First-principles data

Compound, Symmetry, Case, Functional, Remark, Result
NH3 adsorbed on Ru(0001) precovered with 2.9 tmm per nm², -, "1.02 nm² cell, tmm: trimethylenemethane", r2SCAN+rVV10//rev-vdW-DF2, the same calculation in rev-vdW-DF2 missed its lab check on clean surfaces, binding energy to the surface (negative if bound) -0.44 eV; adsorption energy penalty vs. the clean surface (positive = weaker binding) 0.86 eV
short-circuited capacitor of tetragonal P4mm PbTiO3(001) with TiN(001) electrodes, -, "16 cation planes thick, ending in TiO2 below and PbO above, rock-salt TiN strained to fit the film, abrupt single-domain model, at the bottom electrode", LDA on r2SCAN+rVV10 geometries, "the same calculation in r2SCAN+rVV10 missed its lab check; the electrode is strained by up to 8.1%; sensitive to the k-mesh; carriers spilled into the film in r2SCAN+rVV10, so barriers and fields reflect a pinned band edge, not the interface; includes any change in the interface's bonding", electron barrier change ΔΦn upon polarization switching (away from the electrode minus toward it) 0.30 eV
Ni2Si, "Pnma, no. 62", "randomly distributed O interstitials, defect-to-lattice-site ratio 12.0:100", GGA-PBEsol, "a cell changed shape, which a film might not allow; not fully relaxed", density 7.12 g/cm³; (V − V_perfect)/V_perfect at equal number of lattice sites (uncertainty ≥ 0.5 pp) 10.6 %
"the aqueous conversion of [CuBr(H2O)4]⁺ (square pyramidal, doublet) to [CuBr(H2O)3]⁺ (square planar, doublet)", -, balanced by liquid water, ωB97M-V/SMD//B3LYP-D4 with no outer waters, not checked against measurements, standard Gibbs energy difference (products − reactants) at 25 °C 16.3 kJ/mol
an interstitial O2 molecule in amorphous In-Ga oxide (In:Ga = 1:5), -, "at a site beside a void where it rests at charge 0 as a triplet O2 molecule, with O bonded to no metal, and O bonded to no metal", HSE, "a learned potential made the glass; not checked against measurements, and a related check on crystals missed; one site in one model", (1-/0) CTL below the CBM 1.07 eV
"InGaZnO4 (amorphous, low density, 5.53 g/cm³)", -, "O atom (neighbours Ga at 1.89 Å (which has 5 O), Zn at 1.93 Å (4 O), Zn at 1.95 Å (4 O), Zn at 2.20 Å (5 O)), defect-free quenched configuration #3, spectral broadening 1 eV, measured ZnO peak used as the energy calibration standard", r2SCAN with a full core hole, not checked against measurements; a learned potential made the glass, "X-ray absorption cross-section σ at O K-edge peak 1 of 4 1.62 Mb; O K-edge XANES peak height (absolute cross section, 2nd of 4 peaks) 0.64 Mb; absolute height of the 3rd of 4 oxygen K-edge absorption peaks 0.57 Mb; O K-edge NEXAFS peak height (absolute cross section, 4th of 4 peaks) 0.43 Mb"
an N vacancy near the interface of Si3N4 on the polar faces of Al0.25Ga0.75N, -, "1.2 Å into the amorphous Si3N4 from interface 1, the metal face, (0001), of Al0.25Ga0.75N against Si3N4, at a site bonded to 1 Ga + 2 Si", HSE, one site in one model; a metastable level; the glass itself may hold the carrier; this method missed its lab check; includes rebonding, "ε_vert(+2→+1) − E_VBM(Al0.25Ga0.75N) 2.37 eV; structural relaxation energy after vertical charging, q = +2 to q = +1 1.66 eV; total mass-weighted displacement, +2/+1 7.2 amu^½ Å"
acac adsorbed on Co/Si-terminated CoSi2(110), -, acac: acetylacetonate, rev-vdW-DF2, -, nearest-neighbour C_ads–Si_surf distance 1.94 Å; nearest-neighbour O_ads–Si_surf distance 1.70 Å; nearest-neighbour C_ads–Co_surf distance 2.23 Å; max. C-C bond length (adsorbate) 1.52 Å; length of the longest C-O bond within the adsorbed species 1.43 Å
unpassivated Si(100) with a p(2×2) asymmetric-dimer structure compared to a-HfO2 with 6.7 OH sites per square nanometer, -, "initial uptake of AsH3 with no inhibitor, precursor partial pressure 10 Pa", transition-state theory on r2SCAN+rVV10 (no better than guessing on published processes), "this method missed its lab check on sticking probabilities; first steps on ideal surfaces, not a film's selectivity; one patch of a glass that a learned potential made; the limits are for a further step that takes 1 s or no time; this approach missed its lab check on selectivity; uptake on HfO2 may be too low", "log10(uptake rate on bare Si / uptake rate on HfO2) at 400 °C (lower bound) 4.9; log10(uptake rate on bare Si / uptake rate on HfO2) at 500 °C (lower bound) 3.7; log10(uptake rate on bare Si / uptake rate on HfO2) at 600 °C (lower bound) 1.9; upper-bound log10 relative uptake rate on clean, unpassivated Si with respect to HfO2 at 400 °C 17.0; upper-bound log10 relative uptake rate on clean, unpassivated Si with respect to HfO2 at 500 °C 14.3; upper-bound log10 relative uptake rate on clean, unpassivated Si with respect to HfO2 at 600 °C 13.7"
Ni(CO)4 adsorbate on the Ni/Si-terminated NiSi(111) facet, -, -, rev-vdW-DF2, "some starts fell apart, so it may be short-lived", shortest Ni-Ni bond length at the adsorbate/surface interface 2.53 Å; nearest-neighbour Ni_ads–Si_surf distance 2.65 Å; nearest-neighbour C_ads–Ni_surf distance 1.91 Å; nearest-neighbour C_ads–Si_surf distance 1.92 Å; nearest-neighbour O_ads–Si_surf distance 1.74 Å; length of the longest Ni-C bond within the adsorbed species 2.15 Å
α-cristobalite SiO2(101) with 4.9 Q³ silanols/nm², -, "C atom (in C2F3O2; bonded to 3 F and C) of the adsorbed product of the step OH* + CF3COOH → O2CCF3* + H2O, surface concentration Γ = 0.61 nm⁻²", HSE06 ΔSCF on r2SCAN+rVV10 geometries, not checked against measurements; the product may have lower forms, C 1s CLS vs. the C site with 3 F and one C as bonded neighbors in gas-phase CF3COOH -0.63 eV
"the aqueous conversion of [WO2(C2O4)(OH)(H2O)]⁻ (distorted octahedral, singlet, ligand bound by 2 carboxyl O) to [WO2(C2O4)(OH)]⁻ (trigonal bipyramidal, singlet, ligand bound by 2 carboxyl O)", -, "balanced by liquid water; ligand, in any protonation state: oxalate", r2SCAN-D4/SMD//B3LYP-D4 with no outer waters, not checked against measurements, standard Gibbs energy difference (products − reactants) at 25 °C 8.7 kJ/mol
Ge substituting for one Al atom at a depth of 5.7 Å in Al-terminated NiAl(100), -, -, rev-vdW-DF2, this method missed its lab check on pure metals; the clean slab may be magnetic, formation energy of substitutional Ge on the Al site (referenced to the elemental solids) 1.10 eV
the gas-phase dissociative ionization e⁻ + CF2BrCF2Br → CF2BrCFBr⁺ + F + 2 e⁻, -, "parent molecule: 1,2-dibromotetrafluoroethane", r2SCAN-D4//ωB97X-D3(BJ), -, thermodynamic threshold energy at 0 K 13.18 eV
non-crystalline HfO2 with 6.7 surface OH groups per square nanometer, -, "reaction O-H* + MoCl5 → O-MoCl4* + HCl at a full inhibitor layer of butylphosphonic acid (bound by BuPO3H2 + OH* → PC4H10O3* + H2O; 3.3 per nm²), less one molecule per cell,, slab cell with a surface area of 1.19 nm²", HSE06-D3(BJ)//r2SCAN+rVV10, "not checked against measurements; a product has no bond to the surface, and might desorb; one patch of a glass that a learned potential made", energy change of reaction from isolated reactants to adsorbed products -2.03 eV
"amorphous MoO3 with an OH density of 4.1 nm⁻², as a model of native Mo oxide", -, "reaction O-H* + HfCl4 → O-HfCl3* + HCl at a full inhibitor layer of 3-hexyne (bound by hexyne + H* → C6H11*; 2.7 per nm²), 10 Pa gas pressure, 1.46 nm² cell", transition-state theory on r2SCAN+rVV10, "not checked against measurements; from a constrained structure, not a true saddle; one patch of a glass that a learned potential made; the products lie above the transition state; with estimated vibrations", "log10 of the site-normalised net rate (s⁻¹) at 150 °C, parallel reactions not considered -3.5; log10 of the site-normalised net rate (s⁻¹) at 250 °C, parallel reactions not considered -2.3; log10 of the site-normalised net rate (s⁻¹) at 350 °C, parallel reactions not considered -1.5"
Al3Nb, "I4/mmm, no. 139", "Nb self-interstitial (Nb(i)), Strukturbericht D0_22, non-split, open-site interstitial, lowest E_f of those found", r2SCAN + dilute-defect thermodynamics with r2SCAN vibrations, not checked against measurements, "log10 ceq (per lattice site) at 400 °C, stoichiometric composition -51.0; log10 of the equilibrium defect site fraction (per lattice site) at 400 °C, 0.2 at.% Al excess -61.8; log10 of the equilibrium defect site fraction (per lattice site) at 400 °C, 0.2 at.% Nb excess -42.9"
the gas-phase dissociative ionization e⁻ + Mo(CO)2(PF3) → Mo(CO)(PF3)⁺ + CO + 2 e⁻, -, -, ωB97M-V//ωB97X-D3(BJ), not checked against measurements; far from the other functionals; a ground state's spin is unsure, thermodynamic threshold energy at 0 K 9.13 eV
gas-phase reaction SiH3Br → SiH2 + HBr, -, -, PBE0-D3(BJ)//ωB97M-V, the same calculation in ωB97M-V missed its lab check on main-group barriers; the saddle lies below the separated products, "transition-state enthalpy relative to reactants at 298 K, one step 282.0 kJ/mol"
gas-phase reaction e + CCl3I → CCl2I + Cl⁺ + 2e, -, -, B2GP-PLYP-D3(BJ)//ωB97X-D3(BJ), this method's mean absolute error is over its lab check's limit, thermodynamic threshold energy at 0 K 15.68 eV
beta-CSi, -, O interstitial (O(i)), HSE, a further charge may be stable; a lower state may be missing; this method missed its lab check, stable dopant charge state q (the only one) 0.00 e
LaP2Ru2, "I4/mmm, no. 139", at the r2SCAN equilibrium geometry, r2SCAN + Boltzmann transport with a constant relaxation time, this method missed its lab check on Hall coefficients for a constant mean free path, "ordinary low-field Hall coefficient RH for B ∥ a at 295 K (negative for electrons) 2.00 ×10⁻¹⁰ m³/C; normal Hall coefficient at 295 K in a weak magnetic field parallel to c (negative for n-type conduction) -4.63 ×10⁻¹⁰ m³/C; ordinary RH at 295 K (low-field limit, directional average, negative if electron-like) -0.210 ×10⁻¹⁰ m³/C"
amorphous In-Zn mixed oxide with a molar In-to-Zn ratio of 1:5, -, "Zn atom (bonded to 4 O; 3.69 Å from the defect) at an O vacancy holding two H (charge +2; as one H on metal and a hydroxyl; the missing O was bonded to 3 In; nearest metals In at 2.1 Å, In at 2.2 Å, In at 2.9 Å, Zn at 3.5 Å and In at 3.6 Å)", r²SCAN, "not checked against measurements; a learned potential made the glass; without the cell's charged background, about 0.2 eV higher per unit of positive charge; with the core hole its sign may differ", initial-state zinc 1s core-electron binding energy minus its mean value in the film without defects 0.34 eV; initial-state zinc 1s core-electron binding energy minus that of the same atom without the defect 0.12 eV
sapphire (Al2O3), -, "Zn-for-Al substitution (Zn(Al)), direction-averaged, defect charge -1, carrier-phonon scattering not included", PBEsol (partly with r2SCAN force constants) + T-matrix and Boltzmann transport, the same calculation in r2SCAN missed its lab check on dopants that give free carriers; the defect's scattering is probably a little low, "phononic thermal conductivity at 300 K with 1 × 10¹⁷ defects per cubic centimeter 36.4 W/m·K; κL at 300 K with 1 × 10¹⁸ defects/cm³ 36.3 W/m·K; lattice thermal conductivity κl (300 K, 1e19 defects/cm³) 35.3 W/m·K; κL at 300 K with 1 × 10²⁰ defects/cm³ 29.3 W/m·K; κph (T = 300 K, n_def = 1 × 10²¹ cm⁻³) 16.9 W/m·K"
"Y,Ce-codoped m-ZrO2 (P21/c), 12.5% Y and 6.25% Ce per cation site, compensating V_O on 3.12% of O sites", -, "cell and ions relaxed to zero stress, single Zr26Y4Ce2O62 SQS cell", r2SCAN+rVV10, -, average effective coordination number of O 3.4; average bond length lav of O 2.156 Å
"H transfer from adsorbed N2H4 to adsorbed acac, giving Hacac* + NH2NH*, on Mo(110)", -, "Hacac: acetylacetone (enol), acac: acetylacetonate", rev-vdW-DF2, -, "N-H bond length in the transition state (breaking bond) 2.73 Å; O-H bond length in the transition state (forming bond) 0.99 Å; abs(ν_imag) at the TS, rigid slab 89 1/cm; net atomic Bader charges summed over the adsorbate in the transition state -1.87 e; zero-point energy contribution to the forward activation barrier -0.06 eV"
Ta, "Im-3m, no. 229", "substrate-free layer, 1.87 nm thick, parallel to the (110) plane, 8 monolayers, 300 K, transport along [001]", r²SCAN, not checked against measurements, ballistic conductance per unit width at E − EF = -0.2 eV 41.9 G₀/nm; ballistic conductance per unit width at E − EF = -0.1 eV 41.0 G₀/nm; ballistic conductance per unit width at E − EF = +0.1 eV 37.8 G₀/nm; ballistic conductance per unit width at E − EF = +0.2 eV 35.0 G₀/nm
the gas-phase dissociative ionization e⁻ + MoCl5(OH) → MoCl4(OH)⁺ + Cl + 2 e⁻, -, -, ωB97M-V//ωB97X-D3(BJ), not checked against measurements, thermodynamic threshold energy at 0 K 10.21 eV
"hydroxylated monoclinic ZrO2(-111), with 4.5 bridging OH per nm²", -, "reaction O-H* + HfCl4 → O-HfCl3* + HCl at a full inhibitor layer of butanethiol (bound by BuSH + OH* → C4H9S* + H2O; 3.0 per nm²), 1.33 nm² cell, gas at 10 Pa", transition-state theory on ωB97M-V//r2SCAN+rVV10, "not checked against measurements; from a constrained structure, not a true saddle; the products lie above the transition state; with estimated vibrations", "log10 of the site-normalised net rate (s⁻¹) at 150 °C, parallel reactions not considered -2.2; log10 of the site-normalised net rate (s⁻¹) at 250 °C, parallel reactions not considered 0.7; log10 of the site-normalised net rate (s⁻¹) at 350 °C, parallel reactions not considered 2.7"
clean Cu(111), -, "reaction RuCp2 → C10H9Ru* + H* (by C-H scission; RuCp2 = bis(cyclopentadienyl)ruthenium) at a full inhibitor layer of acetylacetone (enol) (bound by Hacac → C5H7O2* + ½ H2; 2.7 per nm²), 10 Pa gas pressure, 1.48 nm² cell", transition-state theory on r2SCAN+rVV10, "not checked against measurements; assumes that the H is carried off; the inhibitors move aside, over an unknown barrier; with estimated vibrations", "log10 of the site-normalised net rate (s⁻¹) at 150 °C, parallel reactions not considered -9.4; log10 of the site-normalised net rate (s⁻¹) at 250 °C, parallel reactions not considered -7.6; log10 of the site-normalised net rate (s⁻¹) at 350 °C, parallel reactions not considered -6.3"
the intermediate in the aqueous cleavage of the Si-N bond of Si(NHSiH3)2F-NHSiH3 (a cluster model of silicon nitride) by H2SO4, -, "3 further explicit waters, etchant at 1 mol/L, its parts already together, associative path; at this point: adduct", B3LYP-D4/C-PCM, -, interatomic distance r(Si-N) for the bond to the departing group 1.872 Å; length of the new Si-O bond 1.856 Å; bond angle between the newly attached and departing groups 88 °
reaction Pt(MeCp)(CH3)3(g) + SiH4(g) → PtSi(s) + cyclo[C(CH2)CHCHCHCH](g) + 3/2 C2H4(g) + 4 H2(g), -, -, ωB97M-V with measured sublimation enthalpies and rev-vdW-DF2's formation energy of the solid, this method missed its lab check, ΔH(298 K) of reaction -0.60 eV